DFT results

crystal  space group  functional  computed band gap E_g [eV]
BiF2InO2  P21/c, #14  HSE  3.17